Calculated properties

We ran TASK on the (010) surface of NiV2S4 (C2/m) (7.9 Å film) and found that its work function φ is 5.0 eV.